First-principles data

When Rb2LiSrCl5 (rubidium lithium strontium chloride) in Cmc2_1 is calculated with r²SCAN+rVV10 shifted to the HSE06 gap, the RI (long-wavelength limit) is 1.61, the high-frequency dielectric constant is 2.59, the n(589 nm) is 1.63, the double refraction at long wavelengths is 0.014, the birefringence at 589 nm is 0.014 and the constringence is 50. When BaPdTeO6 in P312 is calculated with r2SCAN meta-GGA, the bulk modulus B_0 is 100 GPa. We ran r2SCAN meta-GGA on HgF2 in Fm-3m and found that its Hg–F nearest-neighbor distance is 2.40 Å. We ran r²SCAN+U on NaCoRuCl6 (sodium cobalt ruthenium chloride) in C2 and found that its maximum sphere-projected spin moment is 2.67 μB.